Computed values

formula, symmetry, case, theory, calculated smallest direct gap [eV]
BiSb3Se2Te4, Cm, "sheet, 2 layers", r2SCAN, 0.589